| compound | symmetry | functional | Debye temperature Θ$_{D}$ from the average sound velocity [K] |
|---|---|---|---|
| CaPtGa | P$\bar{6}$m2 | GGA-PBEsol | 204.5 |
| WS2O | P4/mmm | GGA-PBEsol | 415.6 |
| Ru$_{2}$Ni | Cmcm | GGA-PBEsol | 479.7 |
| LiMgCl$_{2}$Br | P2$_{1}$/m | GGA-PBEsol | 239.1 |
| Sc6PtCu5 | Cmmm | GGA-PBEsol | 342.0 |
| Sr$_{2}$SbAsO$_{6}$ | C2/m | SevenNet-l3i5 (machine-learned potential) | 414.1 |
| MgAg$_{2}$SiTe$_{2}$S$_{2}$ | C2 | r²SCAN | 204.0 |
| ordered In$_{0.75}$Ga$_{0.25}$P$_{0.5}$Sb$_{0.5}$ | Amm2 | r²SCAN | 256.7 |